## N-terminated rock-salt TaN(111) / hcp Ru(0001) junction, layers listed bottom to top, 3:4 commensurate supercell, up to 0.2% strain, close-packed directions misaligned by 30° between successive crystals
GGA-PBEsol results
remark: the same calculation in r2SCAN missed its lab check; an idealized interface; a layer is distorted or partly rebuilt; counted to the lower form of the bare face
adhesion work W$_{a}$ of Ru on underlying TaN: 2.26 J/m²

## Rh/TiN/Rh sandwich with fcc (111) metal and a 3-plane, N-terminated B1 TiN(111) interlayer, films in order from the bottom, supercell of 9/7/9 surface cells, strained ≤ 1.2% to match, close-packed rows of each film at 19° then 19° to those of the film below, no misorientation between the two leads
r²SCAN results
remark: this method missed its lab check; an idealized interface; it has moments that may be an artifact
W$_{ad}$ of the Rh(bottom)/TiN interface: 2.73 J/m²

## W2N (fcc metal with ordered N in half of its octahedral holes)(001) / hcp Ru(0001) junction, layers listed bottom to top, 5:15 commensurate supercell, up to 1.8% strain, close-packed directions misaligned by 4° between successive crystals
RPBE results
remark: the same calculation in r2SCAN missed its lab check; an idealized interface
adhesion work W$_{a}$ of Ru on underlying W$_{2}$N: 3.37 J/m²

## the N-terminated rock-salt TaN(111) / fcc Al(111) junction, listed from the bottom up, matched at 13:16 surface cells, strained by up to 0.4%, each crystal's close-packed rows turned from the last one's by 14°
r²SCAN results
remark: this method missed its lab check; an idealized interface; a layer is distorted or partly rebuilt; counted to the lower form of the bare face
adhesion work W$_{a}$ of Al on underlying TaN: 1.56 J/m²

## metal/barrier/metal stack of bcc Mo(110), 7 atomic planes of N-terminated NaCl-structure TaN(111), and bcc Mo(110), bottom/middle/top, surface cell ratio 6:5:6, ε$_{max}$ = 0.9%, in-plane rotation of close-packed rows between adjacent crystals 19° (lower interface), 19° (upper interface)
GGA-PBEsol results
remark: the same calculation in r2SCAN missed its lab check; an idealized interface
W$_{ad}$ of the Mo(bottom)/TaN interface: 3.02 J/m²